compound; symmetry; case; theory; remark; result; lab value
Cu2InAl3; Fmm2; -; LDA (VWN); -; electronic density of states near the Fermi level (within about 0.2 eV) 0.349 states/eV per atom; -
RuRh2Ni; P3m1; -; DFT (PBE); -; "electronic density of states near the Fermi level (within about 0.2 eV) 1.439 states/eV per atom; mean Fermi speed 3.116 10⁵ m/s"; -
InBNAs; R3m; -; DFT (PBEsol); -; "electronic density of states near the Fermi level (within about 0.2 eV) 0.039 states/eV per atom; isotropic shear modulus μ (Hill approximation) 65.94 GPa; E_Hill 167.4 GPa; single-crystal elastic constant C11 225.2 GPa; single-crystal elastic constant C12 66.21 GPa; single-crystal elastic constant C13 54.27 GPa"; -
NaPt3Al; P6/mmm; uniaxial strain ε = -1% along [0001]; TPSS; doubtful; electronic density of states near the Fermi level (within about 0.2 eV) 0.330 states/eV per atom; -
Ca2FeMoBi4; P-4m2; 6 GPa; MS2; -; "electronic density of states near the Fermi level (within about 0.2 eV) 0.477 states/eV per atom; spin polarization near EF -6.61 %; largest local magnetic moment (spin contribution) 2.474 μB"; -
Cu2FCl; P4/mmm; -; DFT (PBEsol); doubtful; electronic density of states near the Fermi level (within about 0.2 eV) 0.056 states/eV per atom; -
AuAgSn3; C2; under +3.6% shear between [001] and [010]; PBE+D3(BJ); -; electronic density of states near the Fermi level (within about 0.2 eV) 0.372 states/eV per atom; -
ScTiO3; R-3c; -; DFT (r2SCAN); -; "electronic density of states near the Fermi level (within about 0.2 eV) 0.236 states/eV per atom; spin polarization near EF 97.69 %; largest local magnetic moment (spin contribution) 0.592 μB"; -
PbCaNbSnO6; F-43m; -; DFT (PBEsol); -; electronic density of states near the Fermi level (within about 0.2 eV) 0.495 states/eV per atom; -
Cu2NiSn; Amm2; under biaxial strain of +1% in the (001) plane; DFT (PBEsol); -; "electronic density of states near the Fermi level (within about 0.2 eV) 0.432 states/eV per atom; E_strain 1.551 meV/atom; average in-plane normal stress (+ tensile, − compressive) 2.021 GPa"; -
Ta2NbSi6; C222; uniaxial strain ε = +1.2% along [010]; DFT (r2SCAN); -; electronic density of states near the Fermi level (within about 0.2 eV) 0.318 states/eV per atom; -
iron telluride; Fm-3m; -; rSCAN; not the ground state; "electronic density of states near the Fermi level (within about 0.2 eV) 1.925 states/eV per atom; mean Fermi speed 2.146 10⁵ m/s; spin polarization near EF -79.90 %; largest local magnetic moment (spin contribution) 2.995 μB"; FeTe (P4/nmm): ordered moment = 2 μB (for Fe, approximate, slightly off-stoichiometric)